calcium nickel gold silicide CaNiAuSi2 [No. 119] | r2SCAN | closest Si–Si contact distance: 2.38 angstrom | shortest Au–Si distance: 2.44 angstrom | shortest Ni–Si distance: 2.44 angstrom | shortest Ca–Si distance: 3.16 angstrom